Computed values

Task: estimate the DFT (LDA) result for rhombohedral MoN4Ti2Zr (#160) (remark: doubtful: the average over energy may be far from the value at the Fermi level itself, and can even change the other way).
Answer: near-Fermi-level density of states (DOS, window half-width ≈ 0.2 eV) 0.450 states/eV per atom